Si(100) (2×1) reconstructed surface with every dimer atom capped by one H, reaction Si-H* + HfCp2Me2 → Si-Me* + HfH(C5H5)2Me (HfCp2Me2 = bis(cyclopentadienyl)dimethylhafnium), 1.18 nm² periodic slab model | r2SCAN+rVV10 | Si-C distance at the transition state (a bond that the reaction forms) 2.33 Å | Hf-H distance at the transition state (a bond that the reaction forms) 1.96 Å | Si-H distance at the transition state (a bond that the reaction breaks) 1.58 Å | lower bound on the transition state's imaginary frequency 157 cm-1
Ir(111) surface, no adsorbates or surface termination groups, reaction SiMe3* → SiMe2* + Me* (further dissociation; following SiMe3(NMe2) → SiMe3* + NMe2*; the grafted Si is bonded to one Ir of the surface), 1.02 nm² simulation cell | r2SCAN+rVV10 | Si-C distance at the transition state (a bond that the reaction breaks) 2.03 Å | lower bound on the transition state's imaginary frequency 137 cm-1